At the PET-OMat-S (machine-learned potential) level, TiFe2Al (P4/mmm) (-0.75% biaxial strain in the (100) plane) shows an E_strain of 1.331 meV per atom and an average in-plane stress (tensile positive) of -2.352 GPa.
According to MACE-MPA-0 (machine-learned potential), ordered BaAg₂In₁.₅Ga₀.₅ (P-4m2) (under uniaxial strain of +1% in the [110] direction, other dimensions fixed) has an E_strain of 0.386 meV per atom and a uniaxial stress (tension positive) of 0.446 GPa.
According to PET-OMat-S (machine-learned potential), Al₇P₆Sb (Cm) (uniaxial strain ε = +0.75% along [010]) has an E_strain of 0.362 meV per atom and a uniaxial stress (tension positive) of 0.721 GPa.
At the PBEsol level, MgZn₂O₃ (P-3m1) ((0001)-plane biaxial strain: +1.6%) shows an E_strain of 4.909 meV per atom and an average in-plane stress (tensile positive) of 5.207 GPa.
At the PET-MAD-S 1.6 (machine-learned potential) level, Al₆GaP₄As₃ (R3m) ((0001)-plane biaxial strain: +0.8%) shows an E_strain of 1.382 meV per atom and an average in-plane stress (tensile positive) of 1.294 GPa.
At the PBEsol level, Ga₄Al₂AsSb₅ (C2) (+1% biaxial strain in (001), no Poisson relaxation) shows an E_strain of 1.974 meV per atom and an average in-plane stress (tensile positive) of 1.271 GPa.
At the EAM (force field) level, Pd2Cu2Ag3 (Cm) (+2% biaxial strain in the (010) plane) shows an E_strain of 2.669 meV per atom and an average in-plane stress (tensile positive) of 1.271 GPa.
At the PBEsol level, PdNiIn₂Bi (P3m1) ((10-10)-plane biaxial strain: +2.25%) (remark: doubtful) shows an E_strain of 4.667 meV per atom.
At the MACE-MPA-0 (machine-learned potential) level, CuInSe₂ (R-3m) ((0001)-plane biaxial strain: +3%) shows an E_strain of 12.69 meV per atom and an average in-plane stress (tensile positive) of 3.152 GPa.
At the mBEEF level, ordered In₀.₂₅Al₀.₇₅Sb₀.₅As₀.₅ (R3m) ((0001)-plane biaxial strain: -0.75%) shows an E_strain of 1.348 meV per atom and an average in-plane stress (tensile positive) of -1.020 GPa.
According to LDA, L10 CoPt ((001)-plane biaxial strain: -2.25%) (remark: doubtful) has an E_strain of 19.92 meV per atom.
At the r2SCAN level, ordered ZnGa₁.₅Al₀.₅O₄ (R-3m) (strained +5.4% in shear between [1-100] and [0001]) shows an E_strain of 7.907 meV per atom and a τ of 4.558 GPa.
At the rev-vdW-DF2 level, ordered GaTe₀.₅Se₀.₂₅S₀.₂₅ (Pm) (uniaxial strain ε = +2% along [010]) shows an E_strain of 2.114 meV per atom and a uniaxial stress (tension positive) of 1.154 GPa.
At the r2SCAN+D3(BJ) level, ZrSn₂S₄Se₂ (C2/m) (+3% biaxial strain in (001), no Poisson relaxation) shows an E_strain of 18.84 meV per atom and an average in-plane stress (tensile positive) of 3.994 GPa.
At the MACE-MPA-0+D3(BJ) (machine-learned potential) level, S (P3221) (+4.5% biaxial strain in the (11-20) plane) shows an E_strain of 14.88 meV per atom and an average in-plane stress (tensile positive) of 1.935 GPa.
At the PET-MAD-S 1.6 (machine-learned potential) level, TlCu₃Se₂ (C2/m) ((001)-plane biaxial strain: +3%) shows an E_strain of 5.863 meV per atom and an average in-plane stress (tensile positive) of 1.569 GPa.
According to LDA, RbKBrI (P4/mmm) (-1.6% biaxial strain in the (110) plane) has an E_strain of 3.017 meV per atom and an average in-plane stress (tensile positive) of -0.809 GPa.
At the MACE-MPA-0 (machine-learned potential) level, ordered Sn₀.₂₅Si₀.₇₅O₂ (Immm) (under uniaxial strain of -2.25% in the [100] direction, other dimensions fixed) shows an E_strain of 8.981 meV per atom and a uniaxial stress (tension positive) of -14.21 GPa.
According to r2SCAN+D4, C₄H₆N₄O₃S₂ (P-1) ((100)-plane biaxial strain: -1%) has an E_strain of 0.157 meV per atom and an average in-plane stress (tensile positive) of -0.257 GPa.
According to PBEsol, KTlCl₄ (I4₁/a) (+4.5% biaxial strain in (100), no Poisson relaxation) has an E_strain of 7.709 meV per atom and an average in-plane stress (tensile positive) of 0.891 GPa.
According to PET-OMAD-S (machine-learned potential), Mo₃GeSi₅ (I4mm) (+2% biaxial strain in (110), no Poisson relaxation) has an E_strain of 16.47 meV per atom and an average in-plane stress (tensile positive) of 9.240 GPa.
According to SevenNet-0+D3(BJ) (machine-learned potential), ordered Cs₀.₅K₀.₅ZnSb₀.₇₅P₀.₂₅ (Cm) (uniaxial strain ε = +0.8% along [001]) has an E_strain of 0.251 meV per atom and a uniaxial stress (tension positive) of 0.328 GPa.
At the r2SCAN level, ordered Mg₀.₂₅Cd₀.₂₅Hg₀.₅Se (P3m1) ((0001)-plane biaxial strain: -2%) shows an E_strain of 6.134 meV per atom and an average in-plane stress (tensile positive) of -1.674 GPa.
At the vdW-DF-cx level, stannite Cu2CdSnS4 (I-42m) (+1% uniaxial strain along [100], other dimensions held) shows an E_strain of 1.081 meV per atom and a uniaxial stress (tension positive) of 0.866 GPa.